Calculated properties

When amorphous Si77Ta23 oxide is calculated with a learned potential, the ρ is 3.326 g/cc, the number density n is 64.28 atoms/nm³ and the mean cation coordination number is 4.257. We ran r²SCAN with HSE06's shift on a-Nb16.7Ta8.7La4.5O70.1 (remark: a learned potential made the glass) and found that its calculated Tauc optical gap is 4.35 eV and its refractive index at 633 nm is 2.094. We ran r²SCAN with HSE06's shift on a-Zn24.6Si9.5W5.6O60.3 (remark: a learned potential made the glass) and found that its calculated Tauc optical gap is 4.05 eV and its refractive index at 633 nm is 1.827. When amorphous Zn76Sn24 oxide is calculated with r²SCAN+rVV10 (remark: a learned potential made the glass), the ρ is 5.996 g/cc, the E-modulus is 106 GPa, the mean cation coordination number is 4.63, the bond length averaged over all bonds is 2.013 Å and the energy of formation ΔE_f is -1.62 eV per atom. When Ge-Ba-Nb-O glass (cation ratio Ge:Ba:Nb = 50:38:12) is calculated with r²SCAN+rVV10 (remark: a learned potential made the glass), the ρ is 4.756 g/cc, the E-modulus is 45.6 GPa, the mean cation coordination number is 5.59, the bond length averaged over all bonds is 2.314 Å and the energy of formation ΔE_f is -2.45 eV per atom. When amorphous Sb38Ge24Se38 is calculated with r²SCAN with HSE06's shift (remark: a learned potential made the glass), the refractive index at 1550 nm is 4.429. We ran r²SCAN with HSE06's shift on amorphous In41Sn23Ga19W17 oxide (remark: a learned potential made the glass) and found that its calculated Tauc optical gap is 3.31 eV and its refractive index at 633 nm is 2.047. When amorphous B70Na30 oxide is calculated with r²SCAN with HSE06's shift (remark: a learned potential made the glass), the calculated Tauc optical gap is 6.79 eV and the refractive index at 633 nm is 1.502. When amorphous Ge26Te45Se29 is calculated with DFT (r2SCAN) (remark: a learned potential made the glass), the dielectric constant κ (static) is 16.2. When amorphous Zr64La36 oxynitride with 23% N is calculated with r²SCAN+rVV10 (remark: a learned potential made the glass), the ρ is 5.779 g/cc, the E-modulus is 112 GPa, the mean cation coordination number is 6.28, the bond length averaged over all bonds is 2.286 Å and the energy of formation ΔE_f is -3.19 eV per atom. When a-Si24.4Sr8.9B3.7O63.1 is calculated with DFT (r2SCAN) (remark: a learned potential made the glass), the dielectric constant κ (static) is 6.19. We ran r²SCAN with HSE06's shift on a-GeTeSe (atomic ratio Ge:Te:Se = 36:35:29) (remark: a learned potential made the glass) and found that its refractive index at 1550 nm is 3.506. When a-La–Si–O–N (26.1 at.% La, 16 at.% Si, 31.3 at.% O and 26.6 at.% N) is calculated with r²SCAN with HSE06's shift (remark: a learned potential made the glass), the calculated Tauc optical gap is 3.46 eV and the refractive index at 633 nm is 2.183. When a-Si–Al–B–O–N (31.1 at.% Si, 7.9 at.% Al, 2.5 at.% B, 20.5 at.% O and 38.1 at.% N) is calculated with r²SCAN with HSE06's shift (remark: a learned potential made the glass), the calculated Tauc optical gap is 4.87 eV and the refractive index at 633 nm is 1.900. We ran DFT (r2SCAN) on a-Si24La8.7Zr2.1O65.2 (remark: a learned potential made the glass) and found that its dielectric constant κ (static) is 9.76. We ran r²SCAN with HSE06's shift on a-Al24.8La10.9Nb3.1O61.2 (remark: a learned potential made the glass) and found that its calculated Tauc optical gap is 4.71 eV and its refractive index at 633 nm is 1.846. When a-Si–Al–O–N (28.6 at.% Si, 12.3 at.% Al, 26 at.% O and 33.1 at.% N) is calculated with r²SCAN+rVV10 (remark: a learned potential made the glass), the ρ is 2.929 g/cc, the E-modulus is 185 GPa, the mean cation coordination number is 4.09, the bond length averaged over all bonds is 1.750 Å and the energy of formation ΔE_f is -1.89 eV per atom. We ran r²SCAN+rVV10 on a-GeTeSe (atomic ratio Ge:Te:Se = 40:22:38) (remark: a learned potential made the glass) and found that its ρ is 4.841 g/cc, its E-modulus is 21.7 GPa, its mean coordination number is 2.77, its bond length averaged over all bonds is 2.505 Å and its energy of formation ΔE_f is -0.0865 eV per atom. We ran r²SCAN+rVV10 on a-La17.6Ti12.4Al7.5O62.5 (remark: a learned potential made the glass) and found that its ρ is 5.085 g/cc, its E-modulus is 98.0 GPa, its mean cation coordination number is 6.07, its bond length averaged over all bonds is 2.231 Å and its energy of formation ΔE_f is -3.55 eV per atom. When a-Si–Al–O–N (24 at.% Si, 14.1 at.% Al, 47 at.% O and 14.8 at.% N) is calculated with r²SCAN with HSE06's shift (remark: a learned potential made the glass), the calculated Tauc optical gap is 5.71 eV and the refractive index at 633 nm is 1.666. We ran DFT (r2SCAN) on a-Mg–Si–O–N (20.7 at.% Mg, 20.7 at.% Si, 51.6 at.% O and 7 at.% N) (remark: a learned potential made the glass) and found that its per-atom formation energy is -2.681 eV per atom. We ran DFT (r2SCAN) on a-GeSbSe (atomic ratio Ge:Sb:Se = 25:9:66) (remark: a learned potential made the glass) and found that its dielectric constant κ (static) is 9.36. We ran DFT (r2SCAN) on a-SiC0.316 (2.550 g/cc) (remark: a learned potential made the glass) and found that its dielectric constant κ (static) is 15.8. We ran a learned potential on a-SiSbTeSe (atomic ratio Si:Sb:Te:Se = 16:24:25.8:34.2) and found that its ρ is 4.569 g/cc, its number density n is 29.38 atoms/nm³ and its mean coordination number is 2.727. We ran r²SCAN+rVV10 on amorphous Si72Ca17B11 oxynitride with 59% N (remark: a learned potential made the glass) and found that its bond length averaged over all bonds is 1.889 Å and its energy of formation ΔE_f is -1.84 eV per atom. When a-Hf17.3Si12.9Al3.7O66 is calculated with DFT (r2SCAN) (remark: a learned potential made the glass), the dielectric constant κ (static) is 10.8. When a-GeAsTeSe (atomic ratio Ge:As:Te:Se = 6:27:54.9:12.1) is calculated with a learned potential, the ρ is 5.205 g/cc, the number density n is 30.08 atoms/nm³ and the mean coordination number is 2.508. We ran DFT (r2SCAN) on a-GeTeSe (atomic ratio Ge:Te:Se = 20:58:22) (remark: a learned potential made the glass) and found that its dielectric constant κ (static) is 27.6. When TaNi metallic glass (atomic ratio Ta:Ni = 51:49) is calculated with DFT (r2SCAN) (remark: a learned potential made the glass), the ρ is 13.91 g/cc, the mean coordination number is 12.3, the bond length averaged over all bonds is 2.741 Å and the energy of formation ΔE_f is -0.0950 eV per atom. We ran r²SCAN+rVV10 on a-In26.4Sn9.4Si1.9O62.3 (remark: a learned potential made the glass) and found that its ρ is 6.575 g/cc, its E-modulus is 109 GPa, its mean cation coordination number is 5.64, its bond length averaged over all bonds is 2.117 Å and its energy of formation ΔE_f is -1.85 eV per atom. We ran r²SCAN with HSE06's shift on a-Si9Te24.3O66.7 (remark: a learned potential made the glass) and found that its calculated Tauc optical gap is 3.74 eV and its refractive index at 633 nm is 1.990. We ran DFT (r2SCAN) on a-Ti24.9La6.3Bi3.9O65 (remark: a learned potential made the glass) and found that its dielectric constant κ (static) is 30.1.